Calculated properties

Pb2SSe5Zn4 in P3m1, #156 by HSE => theoretical smallest direct gap 1.546 eV, hole mass (harmonic mean over directions) 1.226 m_e
NbO5V in P4/nmm, #129, uniaxially strained by -1% along [001] by evGW@r²SCAN => theoretical smallest direct gap 4.010 eV